Computed values

crystal	system	method	remark	log10 of the ratio of reaction rate to collision rate at 100 °C in the high-pressure limit	log10 of the ratio of reaction rate to collision rate at 200 °C in the high-pressure limit	log10 of the ratio of reaction rate to collision rate at 300 °C in the high-pressure limit	log10 of the ratio of reaction rate to collision rate at 400 °C in the high-pressure limit
gas-phase ligand exchange between Ir(acac)(CO)₂ and AlH(CH₃)₂ yielding IrH(CO)₂ and Al(acac)(CH₃)₂	acac: acetylacetonate	transition-state theory with Eckart tunneling on ωB97M-V//ωB97X-D3(BJ)	not checked against measurements; a lower saddle may exist; overstated, as the saddle lies below the reactants	0.0	-0.4	-1.2	-1.9